Calculated properties

Task: estimate the transition-state theory on r2SCAN+rVV10 result for the reaction AlMe3 → AlMe2* + Me* (AlMe3 = trimethylaluminium) at a full inhibitor layer of butanethiol (bound by BuSH → C4H9S* + ½ H2; 5.7 per nm²) on Ru(0001) (clean surface) (1.57 nm² cell, gas at 10 Pa) (remark: not checked against measurements; from a constrained structure, not a true saddle; the inhibitors move aside, over an unknown barrier; the top may be a constrained point on the way into the layer; with estimated vibrations).
Answer: Arrhenius activation energy for reaction from the adsorbed state (250 °C) 1.69 eV, log10(ν / s⁻¹) of the reaction out of the adsorbed state at 250 °C 10.9, decadic logarithm of the rate coefficient in s⁻¹ for reaction out of the adsorbed state at 250 °C -5.4, log10 of the backward rate constant (s⁻¹) at 250 °C 1.0 and lg(r_f / s⁻¹) per site, reverse reaction excluded, T = 250 °C -13.6

Task: estimate the transition-state theory on rev-vdW-DF2//r2SCAN+rVV10 result for the reaction O-H* + Hf(OtBu)4 → O-Hf(OtBu)3* + tBuOH (Hf(OtBu)4 = tetrakis(tert-butoxo)hafnium) at a full inhibitor layer of acetic acid (bound by AcOH + OH* → C2H3O2* + H2O; 3.4 per nm²) on amorphous SiO2 with 4.1 OH per nm² (1.45 nm² cell, gas at 10 Pa) (remark: not checked against measurements; an unconfirmed saddle; one patch of a glass that a learned potential made; the slab has a lower form; with estimated vibrations).
Answer: Arrhenius activation energy for reaction from the adsorbed state (250 °C) 0.81 eV, decadic logarithm of the rate coefficient in s⁻¹ for reaction out of the adsorbed state at 250 °C 5.3 and log10 γ (γ = reaction probability per collision) at 250 °C -9.3

Task: estimate the transition-state theory on HSE06-D3(BJ)//r2SCAN+rVV10 result for the reaction [C5H7O2]* + WCl5 → Cl* + [C5H7O2]WCl4 at a full inhibitor layer of acetylacetone (enol) (bound by Hacac + NH2* → C5H7O2* + NH3; 3.4 per nm²) on amorphous Si3N4 with 4.3 NH2 and 4.3 NH per nm² (1.16 nm² cell, gas at 10 Pa) (remark: not checked against measurements; a higher saddle may lie on the way; from a constrained structure, not a true saddle; its edge-sharing tetrahedra may be unusually reactive; one patch of a glass that a learned potential made; the slab has a lower form; with estimated vibrations).
Answer: Arrhenius activation energy for reaction from the adsorbed state (400 °C) 4.46 eV, decadic logarithm of the rate coefficient in s⁻¹ for reaction out of the adsorbed state at 400 °C -20.1, log10 of the backward rate constant (s⁻¹) at 400 °C -6.7 and log10 γ (γ = reaction probability per collision) at 400 °C -26.7

Q: What does transition-state theory on r2SCAN+rVV10 give for the reaction Hf(NMe2)4 → C8H23HfN4* + H* (by C-H scission; Hf(NMe2)4 = tetrakis(dimethylamido)hafnium) at a full inhibitor layer of butyl(dimethylamino)dimethylsilane (bound by SiMe2(nBu)(NMe2) → SiC8H20N* + ½ H2; 2.0 per nm²), less one molecule per cell, on bare W(110) (1.48 nm² cell, gas at 10 Pa) (remark: not checked against measurements; with estimated vibrations)?
A: The Arrhenius activation energy for reaction from the adsorbed state (250 °C) is 0.50 eV, the log10(ν / s⁻¹) of the reaction out of the adsorbed state at 250 °C is 8.5, the decadic logarithm of the rate coefficient in s⁻¹ for reaction out of the adsorbed state at 250 °C is 3.7 and the log10 γ (γ = reaction probability per collision) at 250 °C is -8.1.

Task: estimate the transition-state theory on rev-vdW-DF2//r2SCAN+rVV10 result for the reaction Ge-H* + SiH4 → Ge-SiH3* + H2 on Ge(100)-(2×1), with one H on each dimer atom (1.28 nm² cell, gas at 10 Pa) (remark: this method missed its lab check on sticking probabilities; other bonds change too).
Answer: Arrhenius activation energy for reaction from the adsorbed state (250 °C) 1.52 eV, decadic logarithm of the rate coefficient in s⁻¹ for reaction out of the adsorbed state at 250 °C -2.9, log10 of the backward rate constant (s⁻¹) at 250 °C -7.5 and log10 γ (γ = reaction probability per collision) at 250 °C -15.9

Task: estimate the transition-state theory on r2SCAN+rVV10 result for the reaction [C4H9S]* + Hf(NMe2)4 → NMe2* + [C4H9S]Hf(NMe2)3 (Hf(NMe2)4 = tetrakis(dimethylamido)hafnium) at a full inhibitor layer of butanethiol (bound by BuSH → C4H9S* + ½ H2; 5.6 per nm²), less one molecule per cell, on TiN (100), bare (1.78 nm² cell, gas at 10 Pa) (remark: not checked against measurements; from a constrained structure, not a true saddle; its electronic state is in doubt; the reference layer relaxed to a lower form; with estimated vibrations).
Answer: Arrhenius activation energy for reaction from the adsorbed state (250 °C) 3.08 eV, log10(ν / s⁻¹) of the reaction out of the adsorbed state at 250 °C 7.8 and decadic logarithm of the rate coefficient in s⁻¹ for reaction out of the adsorbed state at 250 °C -21.9

Task: estimate the transition-state theory on optB88-vdW//r2SCAN+rVV10 result for the reaction Ru(EtCp)2 → C14H17Ru* + H* (by C-H scission; Ru(EtCp)2 = bis(ethylcyclopentadienyl)ruthenium) at a full inhibitor layer of butylamine (bound by BuNH2 → C4H10N* + ½ H2; 6.1 per nm²), less one molecule per cell, on Cu(111) (clean surface) (1.48 nm² cell, gas at 10 Pa) (remark: not checked against measurements; an unconfirmed saddle; with estimated vibrations).
Answer: Arrhenius activation energy for reaction from the adsorbed state (250 °C) 2.28 eV, decadic logarithm of the rate coefficient in s⁻¹ for reaction out of the adsorbed state at 250 °C -8.1, log10 of the backward rate constant (s⁻¹) at 250 °C 10.0 and log10 γ (γ = reaction probability per collision) at 250 °C -17.6

Task: estimate the transition-state theory on optB88-vdW//r2SCAN+rVV10 result for the reaction Mo(C6H6)* + H2 → Mo(H2)* + C6H6 (with the co-reactant's H-H bond parted) on amorphous Al₂O₃ with 7.2 OH groups per square nanometer and the Mo(C₆H₆) adsorbate left when Mo(C₆H₆)₂ reacts and C₆H₆ leaves (1.11 nm² cell, gas at 10 Pa) (remark: not checked against measurements; a higher saddle may lie on the way; a lower path may exist; a spin crossing wasn't calculated; an upper limit; one patch of a glass that a learned potential made; the precursor's own reaction is doubtful; the products lie above the transition state; the slab has a lower form).
Answer: Arrhenius activation energy for reaction from the adsorbed state (250 °C) 0.50 eV, decadic logarithm of the rate coefficient in s⁻¹ for reaction out of the adsorbed state at 250 °C 8.6 and log10 γ (γ = reaction probability per collision) at 250 °C -11.3

Q: What does transition-state theory on HSE06-D3(BJ)//r2SCAN+rVV10 give for the reaction O-H* + Hf(NMe2)4 → O-Hf(NMe2)3* + HNMe2 (Hf(NMe2)4 = tetrakis(dimethylamido)hafnium) at a full inhibitor layer of pyridine (bound by pyridine + H* → C5H6N*; 1.4 per nm²), less one molecule per cell, on amorphous TiO2 with 4.1 OH per nm² (1.46 nm² cell, gas at 10 Pa) (remark: not checked against measurements; from a constrained structure, not a true saddle; one patch of a glass that a learned potential made; with estimated vibrations)?
A: The Arrhenius activation energy for reaction from the adsorbed state (250 °C) is 0.12 eV, the decadic logarithm of the rate coefficient in s⁻¹ for reaction out of the adsorbed state at 250 °C is 11.9, the log10 of the backward rate constant (s⁻¹) at 250 °C is 2.6 and the log10 γ (γ = reaction probability per collision) at 250 °C is 0.0.

Q: What does transition-state theory on optB88-vdW//r2SCAN+rVV10 give for the reaction O-H* + MoCl5 → O-MoCl4* + HCl at a full inhibitor layer of aniline (bound by aniline + OH* → C6H6N* + H2O; 2.3 per nm²) on hydroxylated (1̄11) surface of monoclinic ZrO₂, with 4.5 bridging OH groups per nm² (1.33 nm² cell, gas at 10 Pa) (remark: not checked against measurements; from a constrained structure, not a true saddle; with estimated vibrations)?
A: The Arrhenius activation energy for reaction from the adsorbed state (400 °C) is 1.33 eV, the decadic logarithm of the rate coefficient in s⁻¹ for reaction out of the adsorbed state at 400 °C is 3.1, the log10 of the backward rate constant (s⁻¹) at 400 °C is 10.4 and the log10 γ (γ = reaction probability per collision) at 400 °C is -1.0.

Q: What does transition-state theory on rev-vdW-DF2//r2SCAN+rVV10 give for the reaction [C4H9O3P]H* + HfCl4 → [C4H9O3P]HfCl3* + HCl at a full inhibitor layer of butylphosphonic acid (bound by BuPO3H2 + H* → PC4H10O3* + H2; 5.1 per nm²) on H-terminated Si(100)-(2×1), one H per surface dimer atom (1.18 nm² cell, gas at 10 Pa) (remark: not checked against measurements; from a constrained structure, not a true saddle; the products lie above the transition state; with estimated vibrations)?
A: The Arrhenius activation energy for reaction from the adsorbed state (250 °C) is 2.08 eV, the decadic logarithm of the rate coefficient in s⁻¹ for reaction out of the adsorbed state at 250 °C is -7.8 and the log10 γ (γ = reaction probability per collision) at 250 °C is -22.2.

Q: What does transition-state theory on HSE06-D3(BJ)//r2SCAN+rVV10 give for the reaction Ru(cymene)(chd) → Ru(cymene)* + chd (with one of the surface's OH pulled off it and onto the Ru in the product's settled form; Ru(cymene)(chd) = (1,3-cyclohexadiene)(p-cymene)ruthenium) on OH-covered Cu₂O(100) (5.6 bridging OH per nm²), a model for native Cu oxide (1.43 nm² cell, gas at 10 Pa) (remark: r2SCAN+rVV10 missed its lab check on sticking probabilities; a higher saddle may lie on the way; a lower path may exist; crowded by its periodic images; the saddle may be that of another motion; with estimated vibrations)?
A: The Arrhenius activation energy for reaction from the adsorbed state (250 °C) is 2.63 eV and the decadic logarithm of the rate coefficient in s⁻¹ for reaction out of the adsorbed state at 250 °C is -14.1.

Q: What does transition-state theory on optB88-vdW//r2SCAN+rVV10 give for the reaction O-H* + HfCl4 → O-HfCl3* + HCl at a full inhibitor layer of acetylacetone (enol) (bound by Hacac + OH* → C5H7O2* + H2O; 3.1 per nm²), less one molecule per cell, on amorphous Ta₂O₅ with 4.7 OH per 100 Å² of surface (1.27 nm² cell, gas at 10 Pa) (remark: not checked against measurements; from a constrained structure, not a true saddle; one patch of a glass that a learned potential made; the slab has a lower form; with estimated vibrations)?
A: The Arrhenius activation energy for reaction from the adsorbed state (250 °C) is 0.72 eV, the decadic logarithm of the rate coefficient in s⁻¹ for reaction out of the adsorbed state at 250 °C is 6.1, the log10 of the backward rate constant (s⁻¹) at 250 °C is 12.0 and the log10 γ (γ = reaction probability per collision) at 250 °C is 0.0.

Q: What does transition-state theory on r2SCAN+rVV10 give for the reaction [C2H5O]* + Mo(CO)6 → [C2H5O]Mo(CO)5* + CO at a full inhibitor layer of ethanol (bound by EtOH → C2H5O* + ½ H2; 5.9 per nm²), less one molecule per cell, on Mo(110) (clean surface) (1.54 nm² cell, gas at 10 Pa) (remark: not checked against measurements; a structure isn't fully relaxed; an upper limit; from a constrained structure, not a true saddle; other bonds change too; the reference layer relaxed to a lower form; the true top may be higher; with estimated vibrations)?
A: The Arrhenius activation energy for reaction from the adsorbed state (250 °C) is 4.38 eV, the log10(ν / s⁻¹) of the reaction out of the adsorbed state at 250 °C is 13.1, the decadic logarithm of the rate coefficient in s⁻¹ for reaction out of the adsorbed state at 250 °C is -29.1 and the log10 γ (γ = reaction probability per collision) at 250 °C is -13.1.

Task: estimate the transition-state theory on rev-vdW-DF2//r2SCAN+rVV10 result for the reaction MoF6 → MoF5* + F* (with one of the surface's O pulled off it and onto the Mo in the product's settled form) on amorphous HfO₂ surface with 6.7 F atoms per nm² (1.19 nm² cell, gas at 10 Pa) (remark: this method missed its lab check on sticking probabilities; includes a rearrangement of the surface; one patch of a glass that a learned potential made; the slab has a lower form).
Answer: Arrhenius activation energy for reaction from the adsorbed state (250 °C) 0.05 eV, decadic logarithm of the rate coefficient in s⁻¹ for reaction out of the adsorbed state at 250 °C 12.7 and lg(r_f / s⁻¹) per site, reverse reaction excluded, T = 250 °C 4.2

Q: What does transition-state theory on rev-vdW-DF2//r2SCAN+rVV10 give for the reaction N-H* + Ru(EtCp)2 → N-Ru(EtCp)* + EtCpH (Ru(EtCp)2 = bis(ethylcyclopentadienyl)ruthenium) on amorphous Si₂N₂O surface terminated with 1.7 NH₂, 3.4 OH and 3.4 NH groups per nm² (1.18 nm² cell, gas at 10 Pa) (remark: this method missed its lab check on sticking probabilities; its edge-sharing tetrahedra may be unusually reactive; one patch of a glass that a learned potential made; the slab has a lower form; with estimated vibrations)?
A: The Arrhenius activation energy for reaction from the adsorbed state (250 °C) is 2.01 eV, the decadic logarithm of the rate coefficient in s⁻¹ for reaction out of the adsorbed state at 250 °C is -7.3, the log10 of the backward rate constant (s⁻¹) at 250 °C is 8.5 and the log10 γ (γ = reaction probability per collision) at 250 °C is -19.1.